{"compound": "Hf2TiPd2Cu2As4", "space_group": "No. 6", "method": "r²SCAN", "energy of formation [eV/atom]": -0.66}
{"compound": "Mn3Sb5O9I3", "space_group": "No. 2", "method": "r2SCAN+U+rVV10", "energy of formation [eV/atom]": -1.47}